Calculated properties

delafossite CuAlO2 (space group R-3m, No. 166), under uniaxial strain of +2% in the [0001] direction by LAK → energy difference ΔE with respect to the unstrained lattice 6.520 meV atom⁻¹, σ_uniaxial (tensile > 0) 10.78 GPa
SrGa2 (space group P6/mmm, No. 191), under uniaxial strain of +1.5% in the [1-100] direction by MACE-MPA-0 (machine-learned potential) → energy difference ΔE with respect to the unstrained lattice 1.622 meV atom⁻¹, σ_uniaxial (tensile > 0) 1.311 GPa
L12 TiPd3, biaxial ε∥ = -1.2%, (111) plane by DFT-HSE06 → energy difference ΔE with respect to the unstrained lattice 5.448 meV atom⁻¹, average in-plane normal stress (+ tensile, − compressive) -5.061 GPa
BaSrRhH5 (space group Imm2), -1.2% uniaxial strain along [100] by SevenNet-l3i5 (machine-learned potential) → energy difference ΔE with respect to the unstrained lattice 0.301 meV atom⁻¹, σ_uniaxial (tensile > 0) -0.526 GPa
ZnAuSb (space group P63mc, No. 186), biaxial ε∥ = +1.5%, (0001) plane by PET-OMat-S (machine-learned potential) → energy difference ΔE with respect to the unstrained lattice 3.083 meV atom⁻¹, average in-plane normal stress (+ tensile, − compressive) 1.108 GPa
FeB (space group Cmcm, No. 63), under uniaxial strain of +0.5% in the [010] direction by CHGNet 0.3.0 (machine-learned potential) → energy difference ΔE with respect to the unstrained lattice 0.101 meV atom⁻¹, σ_uniaxial (tensile > 0) 0.739 GPa
Sr6AsP2At3 (space group C2/m, No. 12), under uniaxial strain of -1% in the [100] direction by DFT-r2SCAN → energy difference ΔE with respect to the unstrained lattice 0.628 meV atom⁻¹, σ_uniaxial (tensile > 0) -0.518 GPa
MoSi2-type Ti2Pd (space group I4/mmm), +0.75% shear strain between [100] and [001] by PET-OMAD-S (machine-learned potential) → energy difference ΔE with respect to the unstrained lattice 0.248 meV atom⁻¹, σ_shear 0.662 GPa